Calculations on the aqueous equilibrium [Bi(H2O)8]³⁺ + C2H7NO ⇌ [Bi(C2H8NO)(OH)(H2O)5]³⁺ + 2 H2O (ligand, in any protonation state: ethanolamine) with r2SCAN-D4/SMD//B3LYP-D4 with 12 explicit outer waters (remark: the same calculation in ωB97M-V/SMD missed its lab check; the method's mean absolute error on like measurements is 1.9 log units) yield a log10 of the stability constant at 25 °C of 4.4.
Calculations on the aqueous equilibrium [Ce(H2O)9]⁴⁺ + C2H4NO2⁻ ⇌ [Ce(C2H5NO2)(OH)(H2O)5]³⁺ + 3 H2O (ligand, in any protonation state: glycinate) with PBE0-D3(BJ)/SMD//B3LYP-D4 with no outer waters (remark: the same calculation in ωB97M-V/SMD missed its lab check; the method's mean absolute error on like measurements is 8.8 log units) yield a log10 of the stability constant at 25 °C of 29.4.
Calculations on the complexation equilibrium [Co(H$_2$O)$_6$]²⁺ + C$_3$H$_6$NO$_2$⁻ ⇌ [Co(C$_3$H$_6$NO$_2$)(H$_2$O)$_4$]⁺ + 2 H$_2$O in water (ligand, in any protonation state: β-alaninate) with LC-ωPBE-D3(BJ)/SMD//B3LYP-D4 with no outer waters (remark: the same calculation in ωB97M-V/SMD missed its lab check; the method's mean absolute error on like measurements is 8.8 log units) yield a log10 of the stability constant at 25 °C of 14.4.
Calculations on [Mg(H$_2$O)$_6$]²⁺(aq) + NH$_3$(aq) ⇌ [Mg(NH$_3$)(H$_2$O)$_5$]²⁺(aq) + H$_2$O with ωB97M-V/SMD//B3LYP-D4 with no outer waters (remark: this method missed its lab check; the method's mean absolute error on like measurements is 8.1 log units) yield a log10 of the stability constant at 25 °C of 1.7 and a standard Gibbs energy of reaction (Δ$_r$G°) at 25 °C of -9.9 kJ/mol.
With LC-ωPBE-D3(BJ)/SMD//B3LYP-D4 with no outer waters, we obtain for [Ce(H$_2$O)$_8$]^3+ + SO$_4$^2- = [Ce(SO$_4$)(H$_2$O)$_7$]^+ + H$_2$O (aqueous) (ligand, in any protonation state: sulfate) (remark: the same calculation in ωB97M-V/SMD missed its lab check; the method's mean absolute error on like measurements is 8.8 log units) a log10 of the stability constant at 25 °C of 10.7.
Calculations on the aqueous equilibrium [Ni(H2O)6]²⁺ + NH2OH ⇌ [Ni(NH2OH)(H2O)5]²⁺ + H2O (ligand, in any protonation state: hydroxylamine) with PBE0-D3(BJ)/SMD//B3LYP-D4 with 12 explicit outer waters (remark: the same calculation in ωB97M-V/SMD missed its lab check; the method's mean absolute error on like measurements is 2.2 log units) yield a log10 of the stability constant at 25 °C of 3.9.
Calculations on [Pt(H$_2$O)$_4$]²⁺(aq) + C$_6$H$_5$N$_3$(aq) ⇌ [Pt(C$_6$H$_5$N$_3$)(H$_2$O)$_3$]²⁺(aq) + H$_2$O (ligand, in any protonation state: benzotriazole) with DLPNO-CCSD(T)/CBS//B3LYP-D4 plus ωB97M-V/SMD solvation with no outer waters (remark: the same calculation in ωB97M-V/SMD missed its lab check; the method's mean absolute error on like measurements is 9.5 log units) yield a log10 of the stability constant at 25 °C of 12.0.
Calculations on the conversion of [Cd(H$_2$O)$_7$]²⁺ to [CdCl(H$_2$O)$_5$]⁺ in water by uptake of one Cl⁻ ion and loss of 2 H$_2$O with LC-ωPBE-D3(BJ)/SMD//B3LYP-D4 with no outer waters (remark: the same calculation in ωB97M-V/SMD missed its lab check; the method's mean absolute error on like measurements is 8.8 log units) yield a log10 of the stability constant at 25 °C of 12.4.
Calculations on the aqueous equilibrium [Ni(H2O)6]²⁺ + NO3⁻ ⇌ [Ni(NO3)(H2O)5]⁺ + H2O (ligand, in any protonation state: nitrate) with PBE0-D3(BJ)/SMD//B3LYP-D4 with 12 explicit outer waters (remark: the same calculation in ωB97M-V/SMD missed its lab check; the method's mean absolute error on like measurements is 2.2 log units) yield a log10 of the stability constant at 25 °C of 2.4.
With ωB97M-V/SMD//B3LYP-D4 with no outer waters, we obtain for the aqueous equilibrium [Mn(H2O)6]²⁺ + C2H4NO2⁻ ⇌ [Mn(C2H4NO2)(H2O)4]⁺ + 2 H2O (ligand, in any protonation state: glycinate) (remark: this method missed its lab check; the method's mean absolute error on like measurements is 8.1 log units) a log10 of the stability constant at 25 °C of 10.6 and a standard Gibbs energy of reaction (Δ$_r$G°) at 25 °C of -60.5 kJ/mol.
With PBE0-D3(BJ)/SMD//B3LYP-D4 with no outer waters, we obtain for the equilibrium [WF$_5$(H$_2$O)](aq) + F⁻(aq) ⇌ [WF$_6$]⁻(aq) + H$_2$O (remark: the same calculation in ωB97M-V/SMD missed its lab check; the method's mean absolute error on like measurements is 8.8 log units) a log10 of the stability constant at 25 °C of 24.3.
Calculations on the complexation equilibrium [VF(H$_2$O)$_5$]²⁺ + F⁻ ⇌ [VF$_2$(H$_2$O)$_4$]⁺ + H$_2$O in water with ωB97M-V/SMD//B3LYP-D4 with 12 explicit outer waters (remark: this method missed its lab check; the method's mean absolute error on like measurements is 1.8 log units) yield a log10 of the stability constant at 25 °C of 5.7 and a standard Gibbs energy of reaction (Δ$_r$G°) at 25 °C of -32.6 kJ/mol.